Simulation summary

compound, space group, case, functional, remark, result
Ag2CdSnS2Se2, Fmm2, "Zn substituting for Ag, 12.5% Zn", DFT (r2SCAN), -, lattice constant a 8.249 Å; lattice constant b 8.468 Å; lattice constant c 11.97 Å; mean distance from the doped site to its 4 nearest neighbours 2.426 Å; change in volume per atom -0.399 %
Co₆AlSi (cobalt aluminum silicide), P4/mmm, -, DFT-PBEsol, -, lattice constant a 3.633 Å; lattice constant c 6.442 Å
BaNi₂P₂O₈, R3̄, "Sn_P defect, substitution level 1/8", DFT-PBEsol, not the ground state, lattice constant a 4.813 Å; lattice constant c 23.45 Å; mean distance from the doped site to its 4 nearest neighbours 1.962 Å; change in volume per atom 2.733 %
Cr-Al compound CrAl₄, I4/m, -, DFT-PBEsol, -, lattice constant a 6.437 Å; lattice constant c 3.442 Å; density 3.724 g/cm³; mean distance to the nearest neighbour 2.620 Å; shortest distance between two atoms 2.620 Å
Mg-Y-Cu compound Mg₄YCu₂, R3̄m, -, DFT (r2SCAN), -, lattice constant a 4.832 Å; lattice constant c 20.49 Å
Cs₂LiPO₄, Cmc2₁, "Na_Li defect, substitution level 1/4", hybrid DFT (HSE06), -, lattice constant a 5.892 Å; lattice constant b 12.31 Å; lattice constant c 8.183 Å; mean distance from the doped site to its 4 nearest neighbours 2.213 Å; change in volume per atom 2.261 %
Ba₂Au₃SnSb₄ (barium gold tin antimonide), C222, -, DFT (r2SCAN), -, lattice constant a 7.253 Å; lattice constant b 7.305 Å; lattice constant c 10.71 Å
NaAgO (sodium silver oxide), Cmme, "Mg_Ag defect, substitution level 1/8", DFT (r2SCAN), -, lattice constant a 5.632 Å; lattice constant b 6.092 Å; lattice constant c 5.385 Å; mean distance from the doped site to its 2 nearest neighbours 1.932 Å; change in volume per atom 0.794 %
CaMnF₆ (calcium manganese fluoride), Fm3̄m, -, DFT (r2SCAN), -, lattice constant a 8.107 Å
Ti₃Pt₂PdZn₂Al, Amm2, -, DFT (r2SCAN), -, lattice constant a 2.823 Å; lattice constant b 12.89 Å; lattice constant c 7.419 Å
"minium (lead(II,IV) oxide)", -, "Sb_Pb defect (6-fold site), substitution level 1/12", DFT (r2SCAN), -, lattice constant a 8.887 Å; lattice constant c 6.651 Å; mean distance from the doped site to its 6 nearest neighbours 2.009 Å; change in volume per atom -0.074 %
Sb₄Se₃, C2/m, "P_Se defect (site 3 of 3), substitution level 1/18", r²SCAN+D3(BJ), -, lattice constant a 7.100 Å; lattice constant b 4.099 Å; lattice constant c 27.02 Å; mean distance from the doped site to its 3 nearest neighbours 2.652 Å; change in volume per atom -1.074 %